First-principles data

Q: What does r2SCAN meta-GGA give for an O atom (neighbours Zn at 1.87 Å (which has 4 O), Ga at 1.93 Å (5 O), In at 2.09 Å (5 O)) in melt-quenched amorphous InGaZnO₄ (quench rate 3 K/ps) (non-defective cell, melt-quench realization 5) (remark: not checked against measurements; a learned potential made the glass)?
A: The initial-state O 1s core-level binding energy shift relative to the O average in the defect-free film is -0.27 eV.